DFT results

CuTi2Ge [P4/mmm, #123]
functional: PBEsol
remark: without LO-TO splitting
highest Γ-point phonon frequency: 327 cm⁻¹

ordered Mg0.5Cd0.5SiP2 [I-4, #82], +1.2% biaxial strain parallel to (001)
functional: HISS
remark: without LO-TO splitting
highest Γ-point phonon frequency: 507 cm⁻¹

PtRb2Se2 [Immm, #71], cell parameters taken from Rb2PtS2
functional: PBEsol
remark: without LO-TO splitting
highest Γ-point phonon frequency: 245 cm⁻¹

Zr4NiCu [I422]
functional: r2SCAN
remark: without LO-TO splitting
highest Γ-point phonon frequency: 219 cm⁻¹

HfGe3O8 [Cmmm]
functional: PBEsol
remark: without LO-TO splitting
highest Γ-point phonon frequency: 825 cm⁻¹

MnW3Ta2 [R-3m, #166]
functional: PBEsol
remark: without LO-TO splitting
highest Γ-point phonon frequency: 334 cm⁻¹

HfSi [Cmcm, #63]
functional: r2SCAN
remark: without LO-TO splitting
highest Γ-point phonon frequency: 418 cm⁻¹

fluorite-type PtAl2 [Fm-3m], -3.6% uniaxial strain along [001]
functional: LDA
remark: without LO-TO splitting
highest Γ-point phonon frequency: 339 cm⁻¹

SiBr4 [I-42m, #121], at a pressure of 1 GPa
functional: r²SCAN+D3(BJ)
remark: without LO-TO splitting
highest Γ-point phonon frequency: 475 cm⁻¹

orthorhombic MoB
functional: PBEsol
remark: without LO-TO splitting
highest Γ-point phonon frequency: 702 cm⁻¹

AlCe3N [Pm-3m, #221]
functional: PBEsol
remark: without LO-TO splitting
highest Γ-point phonon frequency: 404 cm⁻¹

Sn3CSi2 [Imm2, #44]
functional: PBEsol
remark: without LO-TO splitting
highest Γ-point phonon frequency: 883 cm⁻¹